Simulation summary

## orthorhombic Ni3Pt3Ti2 (Pmmm, no. 47)
BEEF-vdW results
remark: doubtful: the average over energy may be far from the value at the Fermi level itself, and can even change the other way
DOS within ~0.4 eV of EF: 0.666 states/eV per atom

## rhombohedral TiCaSb2 (R-3m, no. 166), substitutional hafnium on the titanium site (Hf_Ti), Hf doping level: 14.3%
DFT-r2SCAN results
DOS within ~0.4 eV of EF: 0.395 states/eV per atom

## monoclinic W2Nb2S5Se3 (Pm, no. 6), substitutional tellurium on the selenium site (Te_Se) (site 1 of 3), 1 in every 6 substituted
HSE06+D3(BJ) results
remark: doubtful: the cell isn't fully relaxed
DOS within ~0.4 eV of EF: 0.302 states/eV per atom

## CaCo2SiP (I4mm), Rh substituting for Co, 1 in 10
DFT-HSE06 results
DOS within ~0.4 eV of EF: 0.234 states/eV per atom

## Ni8In2Bi (P4/mmm)
DFT-r2SCAN results
DOS within ~0.4 eV of EF: 0.906 states/eV per atom

## tetragonal Pd9Ta2Te (P4/mmm, no. 123), substitutional niobium on the tantalum site (Nb_Ta), 1 in every 4 substituted
DFT-PBEsol results
DOS within ~0.4 eV of EF: 0.524 states/eV per atom

## Y12In3Al (P4/mmm), neutral In-on-Y antisite (site 5 of 5), 32-atom cell
DFT-PBEsol results
DOS within ~0.4 eV of EF: 1.106 states/eV per atom

## NiAs-type SnCu (P63/mmc), As substituting for Cu, 6.25% As
DFT-PBEsol results
DOS within ~0.4 eV of EF: 0.355 states/eV per atom

## trigonal Pd2HfTe6 (P-3m1, no. 164), substitutional selenium on the tellurium site (Se_Te) (site 2 of 3), 1 in every 24 substituted
rVV10 results
DOS within ~0.4 eV of EF: 0.523 states/eV per atom

## cubic Mn7LaO12, neutral vacancy on the manganese sublattice (V_Mn) (4-fold site), 40-atom simulation cell
r2SCAN+rVV10 results
DOS within ~0.4 eV of EF: 0.173 states/eV per atom
spin polarization ratio near the Fermi energy: 99.99 %
net μ_spin per cell: 49 Bohr magnetons
highest spin moment of any atom: 3.629 Bohr magnetons

## hexagonal ZnZr2N (P63/mmc, no. 194), substitutional boron on the nitrogen site (B_N), B doping level: 5.56%
r2SCAN+SOC results
DOS within ~0.4 eV of EF: 0.482 states/eV per atom

## cubic BiSnAg (F-43m, no. 216), neutral tin self-interstitial (Sn_i), 24-atom simulation cell
DFT-HSE06 results
DOS within ~0.4 eV of EF: 0.303 states/eV per atom

## tetragonal Pt2Si, substitutional antimony on the platinum site (Sb_Pt), Sb doping level: 12.5%
DFT-HSE06 results
DOS within ~0.4 eV of EF: 0.315 states/eV per atom

## orthorhombic Ir2TiWO8 (Cmm2, no. 35), neutral vacancy on the oxygen sublattice (V_O) (site 2 of 4), 24-atom simulation cell
DFT-PBEsol results
DOS within ~0.4 eV of EF: 0.172 states/eV per atom

## monoclinic Sc3Ca2Se6 (C2/m, no. 12)
DFT-HSE06 results
DOS within ~0.4 eV of EF: 0.282 states/eV per atom

## rhombohedral Sc8Si3Te4Se (R-3m, no. 166), neutral vacancy on the scandium sublattice (V_Sc) (next to 1 Se, 2 Si and 3 Te), 32-atom simulation cell
r2SCAN+SOC results
DOS within ~0.4 eV of EF: 0.258 states/eV per atom

## orthorhombic Co5WTa2 (Pmmm, no. 47)
DFT-r2SCAN results
DOS within ~0.4 eV of EF: 0.904 states/eV per atom

## tetragonal Ta2Si (I4/mcm, no. 140), substitutional palladium on the silicon site (Pd_Si), 1 in every 8 substituted
DFT-PBEsol results
DOS within ~0.4 eV of EF: 0.602 states/eV per atom

## triclinic Ru7Ba2O18 (P-1, no. 2), substitutional phosphorus on the oxygen site (P_O) (site 8 of 9), 1 in every 18 substituted
DFT-r2SCAN results
remark: doubtful
DOS within ~0.4 eV of EF: 0.359 states/eV per atom
spin polarization ratio near the Fermi energy: -9.57 %
net μ_spin per cell: 1.092 Bohr magnetons
highest spin moment of any atom: 1.224 Bohr magnetons

## orthorhombic PdPt2Co5 (Pmm2, no. 25), substitutional gallium on the platinum site (Ga_Pt) (next to 6 Co, 4 Pd and 2 Pt), 1 in every 8 substituted
DFT-r2SCAN results
DOS within ~0.4 eV of EF: 0.806 states/eV per atom
spin polarization ratio near the Fermi energy: -65.81 %
net μ_spin per cell: 42.14 Bohr magnetons
highest spin moment of any atom: 2.108 Bohr magnetons

## tetragonal Ga4AuPt3Y2 (P-4m2, no. 115)
DFT-r2SCAN results
DOS within ~0.4 eV of EF: 0.492 states/eV per atom

## tetragonal Ga2ZnRh4Mg (P4/mmm, no. 123), substitutional cobalt on the zinc site (Co_Zn), 1 in every 4 substituted
r2SCAN+rVV10 results
DOS within ~0.4 eV of EF: 0.335 states/eV per atom
spin polarization ratio near the Fermi energy: -13.82 %
net μ_spin per cell: 3.165 Bohr magnetons
highest spin moment of any atom: 2.350 Bohr magnetons

## tetragonal ZnIr3V2 (P4/mmm, no. 123), substitutional copper on the zinc site (Cu_Zn), 1 in every 4 substituted
DFT-PBEsol results
DOS within ~0.4 eV of EF: 0.875 states/eV per atom

## cubic GaNb6Ge (Pm-3, no. 200)
MS-PBEl results
DOS within ~0.4 eV of EF: 1.133 states/eV per atom
E_mix (ref. Nb3Ge and Nb3Ga, both Pm-3n): -0.672 meV per atom

## tetragonal PtRh2Fe (P4/mmm, no. 123), neutral antisite iron on the platinum sublattice (Fe_Pt), 32-atom simulation cell
DFT-r2SCAN results
DOS within ~0.4 eV of EF: 0.772 states/eV per atom
spin polarization ratio near the Fermi energy: 3.31 %
net μ_spin per cell: 37.49 Bohr magnetons
highest spin moment of any atom: 3.448 Bohr magnetons

## triclinic Ga2Au8Mg (P-1, no. 2), neutral antisite gallium on the gold sublattice (Ga_Au) (site 4 of 4), 33-atom simulation cell
MS-B86bl results
DOS within ~0.4 eV of EF: 0.269 states/eV per atom

## monoclinic SnCsSb (C2/m, no. 12), neutral vacancy on the tin sublattice (V_Sn), 36-atom simulation cell
DFT-HSE06 results
DOS within ~0.4 eV of EF: 0.228 states/eV per atom

## rhombohedral Zn4Y3Mg (R-3m, no. 166)
BEEF-vdW results
DOS within ~0.4 eV of EF: 0.654 states/eV per atom

## orthorhombic AgSr2GeSi2 (Fmmm, no. 69), substitutional carbon on the silicon site (C_Si), 1 in every 8 substituted
rSCAN results
DOS within ~0.4 eV of EF: 0.197 states/eV per atom

## tetragonal Ni5CuTe8 (I-4m2, no. 119), substitutional magnesium on the nickel site (Mg_Ni) (4-fold site), 1 in every 10 substituted
GAM results
DOS within ~0.4 eV of EF: 0.686 states/eV per atom

## rhombohedral Sn2Ni3Sc2 (R3m, no. 160), neutral vacancy on the scandium sublattice (V_Sc) (13-fold site), 28-atom simulation cell
GAM results
DOS within ~0.4 eV of EF: 0.720 states/eV per atom

## Nb7Rh (R-3m), neutral Rh-on-Nb antisite (site 1 of 3), 32-atom cell
DFT-HSE06 results
DOS within ~0.4 eV of EF: 0.686 states/eV per atom